Calculated properties

At the RPBE level, an isolated Ru adatom on Ta(110) with 25% Ti in the top layer (remark: the same calculation in r2SCAN+rVV10 missed its lab check on metal adatoms; the added element's arrangement is assumed) shows an energy of adsorption from the free atom (negative for stable adsorption) of -6.480 eV.